First-principles data

Compound & Case & Functional & Remark & Atomic spin population (Voronoi partitioning) [electrons] \\
\hline
Si & zinc–aluminum complex (ZnSi–AlSi), charge 0, spin 1/2, about Cs symmetry, nucleus: Si with 3 Si at 2.32 to 2.37 Å and 1 Zn at 2.39 Å, with the most spin, mean of 2 alike & DD-PBE0 on HSE06 geometries & the cell is far too small for this state & 0.098 \\